o-HfO2 (Pca21), Si_Hf-Y_Hf complex, charge 0, spin 1/2, about C1 symmetry, nucleus: Hf with 7 O at 1.99 to 2.24 Å, 1.99 Å from the atom with the most spin by DFT-HSE06 (remark: a lower, rearranged state exists; the electron may be partly the host's own; the isotropic part lacks core polarization) -> principal component of A(¹⁷⁷Hf) with the smallest absolute value -22.4 MHz, principal component of A(¹⁷⁷Hf) with the second-largest magnitude -23.8 MHz, principal component of A(¹⁷⁷Hf) with the largest absolute value -25.1 MHz